Calculated properties

formula, space group, method, result
BaGe6N8, "Imm2, No. 44", GLLB-SC, hole mass (harmonic mean over directions) 1.601 m_e
ordered PbHf0.5Ti0.5O3, "R3m, No. 160", PBEsol, hole mass (harmonic mean over directions) 0.594 m_e; shear modulus (Hill average) 44.03 GPa; Young's modulus (Hill average) 119.9 GPa; elastic constant C11 256.3 GPa; elastic constant C12 116.4 GPa